Calculated properties

With PBEsol, we obtain for FeCoPdNi in Pmmm (biaxially strained by +3% in the (100) plane) a theoretical band gap of 0.00 eV.

Calculations on Sc4Al3N7 in R-3m (biaxially strained by -2% in the (0001) plane) with r2SCAN yield a theoretical band gap of 0.81 eV.

With r2SCAN, we obtain for Mo2SSe3 in P3m1 a theoretical band gap of 0.77 eV.

Calculations on VMoZn6 in P4/mmm with vdW-DF yield a theoretical band gap of 0.00 eV.

With PBE, we obtain for CuAlSSe in R3m (biaxially strained by -0.75% in the (11-20) plane) (remark: doubtful: the gap is so narrow that the bands may be crossed or inverted) a theoretical band gap of 0.10 eV.

Calculations on a sheet of ScSbSTe2 with HSEsol (remark: doubtful: the step to a band edge, which was taken from another method's bands, may not hold here) yield a theoretical band gap of 0.74 eV.

With PBEsol+D3, we obtain for MgHgZnTe3 in Pm a theoretical band gap of 0.83 eV.

With r2SCAN, we obtain for Ni2In3 in P-3m1 a theoretical band gap of 0.00 eV.

With HSE06@PBE, we obtain for Cd4S3Se in Pm a theoretical band gap of 1.83 eV.

Calculations on Ga2Al2SbAs3 in Fmm2 (at p = 2 GPa) with PBE yield a theoretical band gap of 0.75 eV.

Calculations on ZrO2 in Pca21 (-2% biaxial strain in the (001) plane) with WC yield a theoretical band gap of 3.82 eV. When ZrO2 (phase not stated) is measured, the band gap is 5.8 eV (gate oxide).

Calculations on Cs2GeCl3I3 in R3m (ε = +1.5% along [0001], all other strain components zero) with HSE06 yield a theoretical band gap of 1.11 eV.